First-principles data

ThP2S6 (P42/m) by r²SCAN => calculated electronic band gap 2.9 eV
(100)-oriented HfGeTe surface (P4/nmm, tetragonal), 3.8-Å-thick slab by SOGGA (remark: doubtful: it includes the strain energy of another functional's geometry) => surface energy per unit area 1.1 J m⁻²
HfGeO4 (C2/c, monoclinic), Bi-on-Hf substitution, sublattice concentration 1/4 by DD-PBE0 (remark: doubtful) => cell spin magnetic moment 0.500 μ_B, highest spin moment of any atom 0.118 μ_B
(11-20)-oriented Hg3S2Se surface (P3m1, trigonal), 8.4-Å-thick slab by WC (remark: doubtful: it includes the strain energy of another functional's geometry) => surface energy per unit area 0.3 J m⁻²
intermetallic Ti3NiAgAl (I4/mmm, tetragonal) by GGA-PBEsol => heat of formation -0.2 eV per atom
Li2NbF6 (P-31m), (10-11) surface, 12.5 Å film by r2SCAN+rVV10 (remark: doubtful: it includes the strain energy of another functional's geometry) => surface energy per unit area 0.5 J m⁻²
CsCrTe2 (R3m), neutral F interstitial, 28-atom cell by HSE06 => calculated widest DOS gap near the Fermi level E_F 0.829 eV, calculated HOMO-LUMO gap 0.000 eV, cell spin magnetic moment 20 μ_B, highest spin moment of any atom 3.462 μ_B
intermetallic La12PdAuIn4 (P-62m, hexagonal) by GGA-PBEsol => heat of formation -0.4 eV per atom
double perovskite MgLa2HfO6, N-on-O substitution (site 3 of 3), with 4.17% nitrogen by HSE06 => unit-cell edge length a 5.648 angstrom, lattice parameter b 5.763 angstrom, lattice constant c 9.862 angstrom, mean dopant-site bond length (CN = 4) 2.333 angstrom, relative variation of the volume per atom 0.567 %
Ga2AlB3As6 (Cm), neutral B vacancy (site 3 of 3), 48-atom cell, from the pure elements by MACE-MPA-0 (machine-learned potential) => ΔE_f 0.2 eV
Hf5Si4 (P41212), Ti substituting for Hf (6-fold site), 1 in 20 by r2SCAN+SOC (remark: doubtful: it includes the strain energy of another functional's geometry) => substitution energy -0.1 eV
magnesium zinc oxide (MgZnO2) (P-4m2, tetragonal), (100) slab, 14.6-Å-thick slab by HISS => calculated electronic band gap 4.4 eV [experiment: Mg0.5Zn0.5O (alloy): band gap = 4.5 eV (film)]
SrCaMo2O8 (I-4m2), neutral Sr interstitial, 36-atom cell, from the pure elements by LDA (remark: doubtful: it includes the strain energy of another functional's geometry) => ΔE_f -1.3 eV
Ge3Si2 (I-4m2, tetragonal) by r2SCAN+rVV10 => calculated widest DOS gap near the Fermi level E_F 0.629 eV, calculated HOMO-LUMO gap 0.629 eV [experiment: Si0.4Ge0.6 (alloy, amorphous): optical gap = 1.53 eV (film, hydrogenated (about 10 at.% H), E04 gap (absorption 10^4 cm-1), photothermal deflection spectroscopy)]
Ga6PAs5 (P-4m2, tetragonal), neutral Ga-site vacancy (site 3 of 3), 24-atom supercell by SCAN => calculated widest DOS gap near the Fermi level E_F 0.731 eV, calculated HOMO-LUMO gap 0.000 eV
BaSrPdAl (R3m), neutral Al-on-Pd antisite, 28-atom cell, from the pure elements by r²SCAN => ΔE_f 1.1 eV
(100)-oriented C54 RuAl2 surface, 10.6-Å-thick slab by HSE12 (remark: doubtful: it includes the strain energy of another functional's geometry) => surface energy per unit area 2.8 J m⁻²
(110)-oriented pyrite-type MgTe2 surface, 5.0-Å-thick slab by HSE06@PBE => ionization energy 5.5 eV
Zn2SeTe (I-42d), (110) surface, 18.6 Å film by WC (remark: doubtful: it includes the strain energy of another functional's geometry) => surface energy per unit area 0.4 J m⁻²
K2TlSbCl6 (R3) by mBEEF => calculated widest DOS gap near the Fermi level E_F 2.979 eV, calculated HOMO-LUMO gap 2.979 eV
Sn3SiGe4 (Amm2), neutral Si-on-Ge antisite (site 2 of 3), 32-atom cell by r²SCAN => mean outward displacement of first-shell atoms from the defect site -0.040 angstrom, largest host-atom relaxation distance 0.041 angstrom
calcium nickel arsenide (Ca2Ni3As4) (P4mm, tetragonal), P-on-As substitution (5-fold site), sublattice concentration 1/16 by GGA-PBEsol => substitution energy -0.5 eV
magnesium mercury zinc telluride (Mg3HgZn4Te8) (P3m1, trigonal) by HSE06 => calculated widest DOS gap near the Fermi level E_F 1.451 eV, calculated HOMO-LUMO gap 1.451 eV
chalcopyrite CuGaSe2, Zr-on-Cu substitution, sublattice concentration 1/8 by PET-OMat-S (machine-learned potential) => substitution energy 0.7 eV